Relaxed structures from a DFT study of the reaction AlCl3(g) + H* → AlCl2* + HCl(g) (exchange with a surface group; the molecule's Cl atom bonds to the surface group's H atom, and the rest of the molecule stays on the surface) at a surface N adatom on H-covered GaN(0001)-2×2 with N adatoms

They can include metastable forms and reference structures, such as a clean host or a free molecule. Learned potentials proposed many of the starting structures, and made any amorphous part.

A slab (AlB3Cl3F9Ga48H15N51), relaxed in r2SCAN+rVV10 with the first 45 atoms held:
130
Lattice="11.0051 0 0 -5.5026 9.5307 0 0 0 27.5" pbc="T T F"
F 3.091 1.156 6
F 8.459 2.099 6
F -0.544 3.099 6
F -2.412 4.332 6
F 2.956 5.276 6
F 4.958 6.276 6
F 3.091 7.509 6
F -2.546 8.453 6
F -0.544 9.453 6
B 3.668 0 6.457
B -1.834 3.177 6.457
B 3.668 6.354 6.457
H 9.171 0 6.987
H 0.917 1.588 6.987
H 6.42 1.588 6.987
H 3.668 3.177 6.987
H 0.917 4.765 6.987
H 6.42 4.765 6.987
H -1.834 6.354 6.987
H -4.585 7.942 6.987
H 0.917 7.942 6.987
N 3.668 0 7.997
N 9.171 0 7.997
N 0.917 1.588 7.997
N 6.42 1.588 7.997
N -1.834 3.177 7.997
N 3.668 3.177 7.997
N 0.917 4.765 7.997
N 6.42 4.765 7.997
N -1.834 6.354 7.997
N 3.668 6.354 7.997
N -4.585 7.942 7.997
N 0.917 7.942 7.997
Ga 1.834 0 8.635
Ga 7.337 0 8.635
Ga -0.917 1.588 8.635
Ga 4.586 1.588 8.635
Ga 1.834 3.177 8.635
Ga 7.337 3.177 8.635
Ga -0.917 4.765 8.635
Ga 4.585 4.765 8.635
Ga -3.668 6.354 8.635
Ga 1.834 6.354 8.635
Ga -0.917 7.942 8.635
Ga 4.585 7.942 8.635
N 7.348 0.009 10.562
N -0.917 1.587 10.583
N 4.586 1.6 10.576
N 1.845 3.185 10.575
N 7.334 3.179 10.579
N -0.91 4.768 10.571
N 4.575 4.754 10.584
N 1.836 6.339 10.585
N -3.671 6.357 10.575
N -0.927 7.931 10.57
N 4.588 7.943 10.571
N -3.679 9.528 10.579
Ga 3.669 0.006 11.205
Ga 0.922 1.599 11.214
Ga 6.413 1.593 11.223
Ga -1.83 3.189 11.226
Ga 0.905 4.757 11.248
Ga 6.406 4.764 11.216
Ga -1.832 6.336 11.233
Ga 3.682 6.359 11.231
Ga 0.915 7.943 11.175
Ga 6.405 7.945 11.241
Ga 3.685 9.521 11.233
Ga 3.673 3.17 11.267
N 3.672 0.006 13.148
N 0.931 1.617 13.136
N 6.391 4.769 13.138
N 0.913 7.954 13.078
N 6.416 1.59 13.16
N -1.828 3.204 13.183
N 3.68 3.152 13.24
N 0.892 4.752 13.205
N -1.834 6.32 13.178
N 3.693 6.37 13.196
N 6.395 7.948 13.19
N 3.697 9.512 13.179
Ga 1.821 6.381 13.732
Ga -0.906 7.932 13.74
Ga 1.84 9.515 13.746
Ga 1.827 0.023 13.772
Ga -0.897 1.6 13.778
Ga 7.324 3.199 13.78
Ga 7.319 6.341 13.783
Ga 4.614 1.538 13.879
Ga 1.828 3.176 13.861
Ga -0.925 4.765 13.938
Ga 4.588 4.77 13.853
Ga 4.589 7.948 13.937
N 1.797 6.425 15.604
N -0.889 7.915 15.633
N 1.847 9.495 15.639
N 1.812 0.059 15.671
N -0.865 1.614 15.674
N 7.3 3.233 15.683
N 7.29 6.32 15.679
N 1.851 3.19 15.831
N 4.562 4.753 15.822
N 4.652 1.477 15.938
N -0.927 4.773 16.1
N 4.588 7.954 16.102
Ga 3.704 3.111 16.34
Ga 0.901 7.972 16.345
Ga 9.106 0.156 16.443
Ga 6.617 1.572 16.409
Ga -1.932 6.491 16.442
Ga -1.915 9.354 16.407
Ga 0.904 1.583 16.471
Ga 9.083 3.042 16.46
Ga 6.422 4.78 16.472
Ga 1.053 4.858 16.471
Ga 3.526 6.277 16.47
Ga -4.419 7.957 16.453
N 8.252 1.58 17.644
N -2.737 7.945 17.641
H 0.88 8.004 17.923
H 0.835 1.459 18.023
H 6.511 4.806 18.033
N 2.35 5.488 17.963
H 1.865 6.332 18.29
H 8.243 1.582 18.661
Cl 3.854 2.782 18.687
H -2.728 7.96 18.657
Al 2.665 4.523 19.502
Cl 0.812 3.766 20.202
Cl 3.899 5.498 20.899

A slab (AlB3Cl2F9Ga48H14N51), relaxed in r2SCAN+rVV10 with the first 45 atoms held:
128
Lattice="11.0051 0 0 -5.5026 9.5307 0 0 0 27.5" pbc="T T F"
F 3.091 1.156 6
F 8.459 2.099 6
F -0.544 3.099 6
F -2.412 4.332 6
F 2.956 5.276 6
F 4.958 6.276 6
F 3.091 7.509 6
F -2.546 8.453 6
F -0.544 9.453 6
B 3.668 0 6.457
B -1.834 3.177 6.457
B 3.668 6.354 6.457
H 9.171 0 6.987
H 0.917 1.588 6.987
H 6.42 1.588 6.987
H 3.668 3.177 6.987
H 0.917 4.765 6.987
H 6.42 4.765 6.987
H -1.834 6.354 6.987
H -4.585 7.942 6.987
H 0.917 7.942 6.987
N 3.668 0 7.997
N 9.171 0 7.997
N 0.917 1.588 7.997
N 6.42 1.588 7.997
N -1.834 3.177 7.997
N 3.668 3.177 7.997
N 0.917 4.765 7.997
N 6.42 4.765 7.997
N -1.834 6.354 7.997
N 3.668 6.354 7.997
N -4.585 7.942 7.997
N 0.917 7.942 7.997
Ga 1.834 0 8.635
Ga 7.337 0 8.635
Ga -0.917 1.588 8.635
Ga 4.586 1.588 8.635
Ga 1.834 3.177 8.635
Ga 7.337 3.177 8.635
Ga -0.917 4.765 8.635
Ga 4.585 4.765 8.635
Ga -3.668 6.354 8.635
Ga 1.834 6.354 8.635
Ga -0.917 7.942 8.635
Ga 4.585 7.942 8.635
N 7.342 0.012 10.57
N 4.589 1.593 10.576
N 10.083 1.583 10.581
N 1.842 3.18 10.569
N 7.333 3.167 10.582
N -0.919 4.771 10.57
N 4.582 4.754 10.577
N 1.832 6.346 10.582
N -3.665 6.361 10.573
N -0.928 7.938 10.578
N 4.591 7.953 10.57
N -3.669 9.522 10.582
Ga 3.674 0.011 11.231
Ga 0.917 1.586 11.202
Ga 6.405 1.59 11.248
Ga -1.83 3.186 11.226
Ga 3.676 3.165 11.245
Ga 0.899 4.757 11.229
Ga 6.42 4.763 11.202
Ga -1.827 6.345 11.243
Ga 3.685 6.363 11.212
Ga 0.912 7.949 11.187
Ga 6.408 7.944 11.243
Ga 3.675 9.521 11.243
N 0.919 1.589 13.115
N 6.421 4.766 13.115
N 0.91 7.958 13.097
N 3.683 0.024 13.196
N 6.394 1.587 13.205
N -1.824 3.199 13.183
N 3.681 3.155 13.2
N 0.886 4.747 13.173
N -1.822 6.338 13.196
N 3.7 6.374 13.163
N 6.398 7.944 13.192
N 3.675 9.512 13.195
Ga 1.831 6.364 13.69
Ga 1.826 0.016 13.786
Ga -0.899 1.592 13.782
Ga 1.826 3.157 13.789
Ga 7.33 3.194 13.786
Ga 4.607 4.765 13.784
Ga 7.326 6.339 13.787
Ga -0.899 7.945 13.786
Ga 1.824 9.516 13.792
Ga 4.584 1.59 13.949
Ga -0.923 4.765 13.933
Ga 4.587 7.947 13.933
N 1.82 6.382 15.559
N 1.816 0.037 15.685
N -0.872 1.592 15.682
N 1.812 3.138 15.702
N 7.316 3.212 15.685
N 4.631 4.767 15.699
N 7.313 6.316 15.686
N -0.865 7.947 15.708
N 1.806 9.488 15.713
N 4.578 1.604 16.149
N -0.922 4.773 16.081
N 4.584 7.952 16.08
Ga 0.948 7.888 16.318
Ga 0.913 1.581 16.437
Ga 1.071 4.786 16.393
Ga 6.428 4.764 16.437
Ga 3.576 6.233 16.392
Ga 9.097 0.148 16.471
Ga 6.584 1.599 16.479
Ga 9.092 3.037 16.456
Ga 3.564 3.36 16.467
Ga -1.924 6.494 16.471
Ga -4.422 7.942 16.457
Ga -1.923 9.396 16.478
N 8.26 1.592 17.671
N 2.644 4.956 17.687
N -2.754 7.941 17.671
H 1.15 7.528 17.937
H 0.913 1.568 18.005
H 6.434 4.755 18.005
H 8.278 1.588 18.687
H -2.759 7.923 18.687
Al 2.015 6.056 18.965
Cl 0.208 5.523 19.932
Cl 3.394 7.369 19.897

A slab (AlB3Cl3F9Ga48H15N51), relaxed in r2SCAN+rVV10 with the first 45 atoms held:
130
Lattice="11.0051 0 0 -5.5026 9.5307 0 0 0 27.5" pbc="T T F"
F 3.091 1.156 6
F 8.459 2.099 6
F -0.544 3.099 6
F -2.412 4.332 6
F 2.956 5.276 6
F 4.958 6.276 6
F 3.091 7.509 6
F -2.546 8.453 6
F -0.544 9.453 6
B 3.668 0 6.457
B -1.834 3.177 6.457
B 3.668 6.354 6.457
H 9.171 0 6.987
H 0.917 1.588 6.987
H 6.42 1.588 6.987
H 3.668 3.177 6.987
H 0.917 4.765 6.987
H 6.42 4.765 6.987
H -1.834 6.354 6.987
H -4.585 7.942 6.987
H 0.917 7.942 6.987
N 3.668 0 7.997
N 9.171 0 7.997
N 0.917 1.588 7.997
N 6.42 1.588 7.997
N -1.834 3.177 7.997
N 3.668 3.177 7.997
N 0.917 4.765 7.997
N 6.42 4.765 7.997
N -1.834 6.354 7.997
N 3.668 6.354 7.997
N -4.585 7.942 7.997
N 0.917 7.942 7.997
Ga 1.834 0 8.635
Ga 7.337 0 8.635
Ga -0.917 1.588 8.635
Ga 4.586 1.588 8.635
Ga 1.834 3.177 8.635
Ga 7.337 3.177 8.635
Ga -0.917 4.765 8.635
Ga 4.585 4.765 8.635
Ga -3.668 6.354 8.635
Ga 1.834 6.354 8.635
Ga -0.917 7.942 8.635
Ga 4.585 7.942 8.635
N 1.831 0 10.575
N 7.339 0 10.567
N -0.915 1.586 10.575
N 4.584 1.601 10.573
N 1.843 3.192 10.579
N 7.327 3.173 10.575
N -0.905 4.771 10.575
N 4.57 4.759 10.587
N 1.837 6.337 10.589
N -3.671 6.356 10.567
N -0.916 7.934 10.576
N 4.585 7.94 10.575
Ga 3.677 0.008 11.21
Ga 0.925 1.601 11.205
Ga 6.407 1.585 11.226
Ga -1.834 3.187 11.205
Ga 6.403 4.764 11.205
Ga -1.832 6.344 11.223
Ga 0.924 7.928 11.204
Ga 6.41 7.948 11.223
Ga 3.678 9.525 11.222
Ga 3.674 3.169 11.267
Ga 0.91 4.764 11.268
Ga 3.672 6.358 11.251
N 0.936 1.618 13.123
N 6.388 4.766 13.123
N 0.933 7.917 13.124
N 3.689 0.008 13.155
N 6.405 1.573 13.163
N -1.841 3.196 13.15
N 3.682 3.152 13.233
N 0.893 4.763 13.243
N -1.843 6.336 13.161
N 3.682 6.376 13.233
N 6.408 7.957 13.162
N 3.687 9.528 13.16
Ga 1.841 0.029 13.757
Ga -0.894 1.608 13.753
Ga 7.313 3.187 13.754
Ga 7.31 6.342 13.761
Ga 1.831 6.363 13.843
Ga -0.899 7.931 13.755
Ga 1.837 9.506 13.758
Ga 4.605 1.553 13.916
Ga 1.841 3.165 13.866
Ga -0.968 4.764 13.889
Ga 4.591 4.756 13.859
Ga 4.61 7.984 13.89
N -0.862 1.63 15.647
N 7.274 3.206 15.649
N 1.843 0.071 15.653
N 7.274 6.324 15.655
N -0.86 7.899 15.65
N 1.845 9.456 15.653
N 1.844 3.18 15.817
N 4.575 4.758 15.809
N 1.839 6.346 15.821
N 4.643 1.493 15.969
N -1.023 4.766 15.974
N 4.639 8.034 15.973
Ga 0.883 4.751 16.338
Ga 3.7 6.375 16.345
Ga 9.111 0.177 16.407
Ga 6.595 1.553 16.4
Ga 9.048 3.033 16.406
Ga -1.956 6.498 16.409
Ga -4.398 7.979 16.409
Ga -1.89 9.365 16.409
Ga 0.911 1.577 16.459
Ga 3.689 3.134 16.539
Ga 6.427 4.761 16.454
Ga 0.905 7.961 16.454
N 8.252 1.588 17.622
N -2.746 7.945 17.624
H 0.784 1.412 18.006
H 6.61 4.765 18.006
H 0.825 8.093 18.008
N 3.627 3.173 18.397
H 8.258 1.588 18.638
H -2.749 7.945 18.64
Cl 0.787 4.761 18.716
Cl 3.719 6.483 18.717
H 4.298 2.559 18.843
Al 2.928 4.449 19.39
Cl 2.96 4.467 21.482

A slab (AlB3Cl2F9Ga48H14N51), relaxed in r2SCAN+rVV10 with the first 45 atoms held:
128
Lattice="11.0051 0 0 -5.5026 9.5307 0 0 0 27.5" pbc="T T F"
F 3.091 1.156 6
F 8.459 2.099 6
F -0.544 3.099 6
F -2.412 4.332 6
F 2.956 5.276 6
F 4.958 6.276 6
F 3.091 7.509 6
F -2.546 8.453 6
F -0.544 9.453 6
B 3.668 0 6.457
B -1.834 3.177 6.457
B 3.668 6.354 6.457
H 9.171 0 6.987
H 0.917 1.588 6.987
H 6.42 1.588 6.987
H 3.668 3.177 6.987
H 0.917 4.765 6.987
H 6.42 4.765 6.987
H -1.834 6.354 6.987
H -4.585 7.942 6.987
H 0.917 7.942 6.987
N 3.668 0 7.997
N 9.171 0 7.997
N 0.917 1.588 7.997
N 6.42 1.588 7.997
N -1.834 3.177 7.997
N 3.668 3.177 7.997
N 0.917 4.765 7.997
N 6.42 4.765 7.997
N -1.834 6.354 7.997
N 3.668 6.354 7.997
N -4.585 7.942 7.997
N 0.917 7.942 7.997
Ga 1.834 0 8.635
Ga 7.337 0 8.635
Ga -0.917 1.588 8.635
Ga 4.586 1.588 8.635
Ga 1.834 3.177 8.635
Ga 7.337 3.177 8.635
Ga -0.917 4.765 8.635
Ga 4.585 4.765 8.635
Ga -3.668 6.354 8.635
Ga 1.834 6.354 8.635
Ga -0.917 7.942 8.635
Ga 4.585 7.942 8.635
N 7.342 0.012 10.57
N 4.589 1.593 10.576
N 10.083 1.583 10.581
N 1.841 3.18 10.569
N 7.333 3.167 10.582
N -0.919 4.771 10.57
N 4.582 4.754 10.578
N 1.832 6.346 10.582
N -3.665 6.361 10.573
N -0.928 7.938 10.578
N 4.591 7.952 10.57
N -3.669 9.523 10.582
Ga 3.674 0.012 11.232
Ga 0.917 1.586 11.202
Ga 6.405 1.59 11.249
Ga -1.83 3.187 11.227
Ga 3.677 3.165 11.245
Ga 0.899 4.757 11.229
Ga 6.42 4.763 11.202
Ga -1.827 6.345 11.243
Ga 3.685 6.363 11.212
Ga 0.912 7.949 11.187
Ga 6.408 7.944 11.243
Ga 3.675 9.521 11.243
N 0.919 1.589 13.115
N 6.421 4.765 13.115
N 0.91 7.958 13.097
N 3.683 0.024 13.195
N 6.394 1.587 13.205
N -1.824 3.199 13.183
N 3.681 3.155 13.2
N 0.886 4.747 13.173
N -1.822 6.338 13.196
N 3.7 6.374 13.163
N 6.398 7.944 13.191
N 3.675 9.512 13.196
Ga 1.831 6.364 13.69
Ga 1.826 0.016 13.786
Ga -0.899 1.592 13.782
Ga 1.826 3.157 13.79
Ga 7.33 3.194 13.786
Ga 4.607 4.765 13.784
Ga 7.326 6.339 13.787
Ga -0.899 7.945 13.786
Ga 1.825 9.515 13.793
Ga 4.584 1.59 13.949
Ga -0.923 4.765 13.934
Ga 4.587 7.947 13.933
N 1.82 6.382 15.559
N 1.816 0.038 15.685
N -0.873 1.591 15.682
N 1.812 3.138 15.703
N 7.316 3.212 15.686
N 4.631 4.766 15.698
N 7.313 6.316 15.686
N -0.866 7.947 15.707
N 1.806 9.487 15.714
N 4.578 1.604 16.149
N -0.922 4.773 16.083
N 4.584 7.952 16.078
Ga 0.947 7.887 16.319
Ga 0.913 1.581 16.437
Ga 1.073 4.787 16.394
Ga 6.428 4.764 16.438
Ga 3.577 6.233 16.392
Ga 9.097 0.148 16.472
Ga 6.584 1.599 16.479
Ga 9.092 3.037 16.457
Ga 3.565 3.359 16.466
Ga -1.924 6.495 16.47
Ga -4.423 7.943 16.456
Ga -1.923 9.396 16.478
N 8.261 1.593 17.671
N 2.644 4.956 17.688
N -2.754 7.941 17.67
H 1.144 7.525 17.938
H 0.911 1.568 18.005
H 6.434 4.756 18.006
H 8.279 1.588 18.687
H -2.76 7.925 18.687
Al 2.03 6.063 18.966
Cl 3.425 7.396 19.847
Cl 0.251 5.537 19.986
